According to r²SCAN+rVV10, La<sub>4</sub>Sb<sub>2</sub>N<sub>2</sub>Se [C2/m, #12] has a bare plasma frequency ω<sub>pl</sub> of 1.19 eV, a square root of the mean-square Fermi velocity of 3.14 ×10⁵ m/s, a resistivity–mean free path product (ρλ) of 115 ×10⁻¹⁶ Ω m², a lowest free-carrier plasma energy of 0.83 eV, an ω<sub>p</sub>,max of 1.52 eV and a figure of merit ρλ along the optimal transport axis of 76.5 ×10⁻¹⁶ Ω m².
According to HSE, Rb<sub>2</sub>BaNpS<sub>4</sub> [P2/m, #10] has a theoretical band gap E<sub>g</sub> of 2.20 eV.
At the r²SCAN level, Hf4Pt3Au [Pm] shows a nearest-neighbour bond length d(Hf–Pt) of 2.71 Å and a nearest-neighbour bond length d(Hf–Au) of 2.79 Å.
At the r²SCAN+rVV10 level, Sr8AuBi5 [I-4] shows an E<sub>hull</sub> of 26 meV per atom, a cohesive energy (E<sub>coh</sub>) of 3.37 eV/atom, a density of 6.35 g/cm3 and a formation enthalpy with spin-orbit coupling of -1.053 eV/atom.
According to r²SCAN+rVV10, NbC<sub>2</sub>H<sub>6</sub>SeCl<sub>5</sub> [Cmc2<sub>1</sub>, #36] has a ΔE<sub>f</sub> of -0.74 eV/atom.
According to r²SCAN+rVV10, BaCu<sub>2</sub>SiSe<sub>4</sub> [I222, #23] has a volume per atom of 24.8 Å^3/atom.
At the r²SCAN level, Pd3Bi [Pmma] shows a real part of the dielectric function at 633 nm of -6.9 and an imaginary part of the dielectric function at 633 nm of 22.
According to r²SCAN, CaCoSi2 [P21/m] has a stiffness coefficient c<sub>44</sub> of 83.1 GPa, a stiffness coefficient c<sub>55</sub> of 54.1 GPa, a stiffness coefficient c<sub>66</sub> of 73.3 GPa, a stiffness coefficient c<sub>15</sub> of 0.5 GPa, a stiffness coefficient c<sub>25</sub> of 17.8 GPa and a stiffness coefficient c<sub>35</sub> of -24.7 GPa.